Computed values

1. CdAlSbTe [R3m], temperature: 600, bands: hse06, doping: 19: Boltzmann transport with scattering in proportion to the density of states (r2SCAN's bands fitted to HSE06's, with spin-orbit coupling) thermopower at n = 10¹⁹ cm⁻³ and T = 600 K with a scattering rate proportional to the density of states -72 μV K⁻¹, S (p = 10¹⁹ cm⁻³, T = 600 K, 1/τ ∝ DOS) 202 μV K⁻¹
2. tetragonal Mn2B(211) [I4/mcm]: r2SCAN meta-GGA surface formation energy 2.6 J m⁻²
3. YZr2Sn [Fm-3m]: r2SCAN meta-GGA ΔEf -0.1 eV/atom
4. MgNi3B4O10 [P1]: r2SCAN+U shear modulus 63 GPa, Young modulus 166 GPa